We ran r²SCAN+rVV10 on zb-Al0.75Sc0.25N:Mg,Si with Mg on 2.08% and Si on 2.08% of cation sites (stress-free, Al34Sc12SiMgN48 SQS supercell, one configuration) and found that its ECN of Si is 4.0, its average bond distance of Si to its bonded neighbors is 1.787 angstrom, its ECN of N is 3.8 and its average bond distance of N to its bonded neighbors is 1.931 angstrom.
We ran r²SCAN+rVV10 on zinc blende Al0.75Sc0.25N with Ca on 2.08% of the cation sites and Si on 2.08% of the cation sites (stress-free, one quasi-random Al34Sc12SiCaN48 cell) and found that its ECN of Si is 4.0, its average bond distance of Si to its bonded neighbors is 1.788 angstrom, its ECN of N is 3.8 and its average bond distance of N to its bonded neighbors is 1.933 angstrom.